DFT results

compound, space group, theory, result
Mg3Ni2IrIn3, "P-62m, #189", r²SCAN, iridium electric field gradient (V_zz) 4.68 ×10²¹ V/m²; asymmetry parameter of the electric field gradient at Ir 0.00; magnitude of C_Q(Ir) 92.4 MHz; highest ν_NQR(Ir) 46.2 MHz
InP3 in contact with GaN (0001), -, r²SCAN, interfacial energy 1.42 J m⁻²